First-principles data

Q: What does r2SCAN meta-GGA give for cesium lanthanum copper selenide (CsLa2CuSe4) (Cmcm)?
A: The mass density is 5.38 g/cm^3, the decomposition energy (negative if stable) is -20 meV/atom and the cohesive energy per atom is 4.66 eV/atom.

Q: What does r2SCAN meta-GGA give for zirconium lead selenide (Zr5Pb3Se) (P6_3/mcm)?
A: The plasma energy ħω_p (r2SCAN) is 2.29 eV, the phonon contribution to the resistivity at 77 K (Ziman formula, r2SCAN meta-GGA) is 9.04 μΩ cm, the r2SCAN phonon-limited TCR at 300 K is 0.355 % per K, the r2SCAN Drude scattering time τ at 300 K is 17.9 fs, the maximum-to-minimum directional resistivity ratio from the r²SCAN functional is 2.23 and the electrical resistivity due to phonon scattering at 300 K in the direction of highest conductivity, calculated with r²SCAN is 32.90 μΩ cm.

Q: What does a learned potential, on a structure that the potential relaxed and DFT didn't give for Hf2O3F2 (Pbam)?
A: The volume after relaxation with a machine-learning interatomic potential instead of DFT is 13.87 Å³/atom, the formation energy from a machine-learning potential on its own relaxed structure without DFT relaxation is -3.858 eV/atom and the machine-learned force field energy above the hull of competing phases (MLFF-optimised geometry, not optimised by DFT) is 99 meV/atom.

Task: estimate the r2SCAN meta-GGA result for Ba(N3)Cl (P2_1/m) (remark: without LO-TO splitting).
Answer: top zone-centre optical mode 2142 cm⁻¹

Q: What does HSE06 hybrid DFT give for Tl2PbSiTe4 (I-42m)?
A: The calculated E_g is 1.05 eV.

Q: What does r2SCAN meta-GGA give for manganese iron aluminum carbide (Mn3Fe6Al3C2) (P4/mmm) (remark: the magnetic order is undecided)?
A: The site magnetic moment (max.) is 2.71 μ_B, the spontaneous magnetization is 0.91 T, the modulus of the electron spin polarization P(E_F) is 32 % and the energy advantage of parallel spin alignment over the best alternative arrangement is -6 meV per magnetic atom.

Q: What does the learned potential PET-MAD, at its own relaxed structure and not DFT's give for K2ZrTe2S (Cmc21)?
A: The MLIP-relaxed volume is 35.16 Å³/atom, the MLIP formation energy (MLIP-relaxed structures) is -1.404 eV/atom and the energy relative to competing phases from a machine-learning potential at its own optimized geometries is 17 meV/atom.

Task: estimate the a learned potential, which relaxed it where DFT didn't result for CsHf2O3F3 (F-43m).
Answer: MLIP-relaxed volume 17.86 Å³/atom, formation energy (MLIP relaxation, no DFT) -3.712 eV/atom and MLIP E_hull (MLIP-relaxed structure) 93 meV/atom

Task: estimate the r2SCAN meta-GGA result for intermetallic Ba4PtGa2 (P-3m1).
Answer: mass density 4.95 g/cm^3, decomposition energy (negative if stable) 7 meV/atom, cohesive energy per atom 3.37 eV/atom and D(E_F) 0.39 per eV per atom

Task: estimate the r2SCAN meta-GGA result for Ba2Mo3N7 (P-421m).
Answer: volume per atom 17.9 Å³/atom

Q: What does DFT (PBEsol) give for K2MgPd2 (P4/nmm) (wavelength: 633, thickness: 10)?
A: The yellowness (b*) is 1, the C* (CIE L*C*h) is 6, the flat-surface solar absorptance is 40 %, the visible light transmittance of a film 10 nm thick is 63 %, the spectral width of the hyperbolic region is 0.00 eV and the ΔR between polarizations at 633 nm is 26 points.

Task: estimate the r2SCAN meta-GGA result for Sm3Ga5HfO14 (P1).
Answer: bulk modulus 103 GPa

Task: estimate the Boltzmann equation in PET-MAD, on a structure that the potential relaxed and DFT didn't result for hafnium platinum silicide (HfPtSi) (F-43m) (temperature: 300).
Answer: isotropic average of the lattice thermal conductivity κ_l at 300 K from MLP-based BTE calculations 29.07 W/m·K, largest principal value of the lattice thermal conductivity tensor at 300 K (machine learning interatomic potential, phonon BTE) 29.07 W/m·K, lattice thermal conductivity along the least conductive direction at 300 K (BTE, machine-learned potential) 29.07 W/m·K, κ_L anisotropy (max/min) at 300 K from the phonon BTE with an ML potential 1.00, MLIP-BTE average κ_lat at 300 K with no isotope scattering 30.33 W/m·K and mode-averaged relative phonon linewidth ⟨Γ/ω⟩ (MLFF + BTE, 300 K) 0.2 %

Task: estimate the r²SCAN+rVV10 result for Cs2GeI2Br2 (Fmm2).
Answer: calculated smallest direct gap 1.77 eV

Q: What does r2SCAN meta-GGA give for CoU2S5 (C2/c)?
A: The mass density is 7.31 g/cm^3, the decomposition energy (negative if stable) is 31 meV/atom, the cohesive energy per atom is 5.27 eV/atom and the D(E_F) is 0.17 per eV per atom.

Task: estimate the r2SCAN meta-GGA result for erbium copper phosphide (ErCuP2) (Pnma).
Answer: volume per atom 16.6 Å³/atom

Q: What does r²SCAN+rVV10 give for strontium magnesium mercury telluride (Sr3Mg5Hg6Te2) (R-3m)?
A: The calculated E_g is 0.00 eV.

Q: What does r²SCAN+rVV10 with independent particles and HSE06's gap give for CsBrCl4 (I4/mcm)?
A: The ion-clamped dielectric constant within the independent-particle approximation (IPA) is 3.85, the V-number is 10.9, the spread of the absorption onset energy E_onset between polarisations is 0.00 eV and the α(589 nm) is 0.00 per μm.

Task: estimate the r2SCAN meta-GGA result for TlGaTe2 (I4/mcm).
Answer: ion-clamped dielectric constant 11.74

Task: estimate the DD-r²SCANH with spin-orbit coupling result for sodium tin antimonide (Na2SnSb2) (I-42d).
Answer: calculated E_g 1.17 eV

Q: What does r2SCAN meta-GGA give for SrAu (Cmcm)?
A: The mass density is 8.02 g/cm^3, the decomposition energy (negative if stable) is -33 meV/atom, the cohesive energy per atom is 3.43 eV/atom and the D(E_F) is 0.62 per eV per atom.

Q: What does PBEsol, harmonic give for SrPd3Zn2 (P6/mmm) (at: L)?
A: The lowest zone-centre optic phonon wavenumber calculated with PBEsol (negative when imaginary) is 52 cm⁻¹, the PBEsol maximum zone-center phonon frequency without the nonanalytic term is 258 cm⁻¹, the PBEsol-calculated frequency of the lowest-lying cell-doubling phonon (negative for an unstable mode) is 34 cm⁻¹, the largest imaginary phonon frequency from PBEsol (shown as negative, 0 if none) is 0 cm⁻¹, the highest phonon frequency calculated with PBEsol is 278 cm⁻¹ and the average phonon wavenumber in GGA-PBEsol is 138 cm⁻¹.

Q: What does HSE06 hybrid DFT give for CuInSi4As4 (P1)?
A: The total magnetic moment per atom is 0.00 μ_B/atom.

Q: What does r2SCAN meta-GGA give for magnesium zinc telluride (MgZnTe2) (F-43m)?
A: The total magnetic moment per atom is 0.00 μ_B/atom.